Simulation summary

## LiLa2FeO6 (I4/m, No. 87)
PBE results
density: 6.34 g/cm³
energy above competing phases: -62 meV/atom
cohesive energy: 5.88 eV/atom

## Ni2Cu3Zn2 (R-3m, No. 166)
r2SCAN results
density: 9.00 g/cm³
energy above competing phases: 70 meV/atom
cohesive energy: 3.49 eV/atom
states at Fermi level: 0.39 per eV per atom

## SmSCl (Pmmn, No. 59)
PBE results
density: 3.77 g/cm³
energy above competing phases: 22 meV/atom

## Cs2Li2Pb5 (Amm2)
r2SCAN results
density: 5.97 g/cm³
cohesive energy: 2.25 eV/atom
states at Fermi level: 0.039 per eV per atom

## YAl2Ge2 (P-3m1, No. 164)
r2SCAN results
density: 4.63 g/cm³
energy above competing phases: -22 meV/atom
cohesive energy: 4.30 eV/atom
states at Fermi level: 0.29 per eV per atom

## lithium metaphosphate (LiPO3) (P4122, No. 91)
r2SCAN results
density: 2.14 g/cm³
energy above competing phases: 28 meV/atom
cohesive energy: 5.12 eV/atom
experiment: LiPO3 (monoclinic, P2/c): density 2.461 g/cm³

## Ba2AcBiO6 (Fm-3m, No. 225)
r2SCAN results
density: 7.41 g/cm³
energy above competing phases: 50 meV/atom
cohesive energy: 5.20 eV/atom

## MnVO4 (P21/m)
PBE results
density: 3.81 g/cm³
energy above competing phases: 13 meV/atom
cohesive energy: 5.68 eV/atom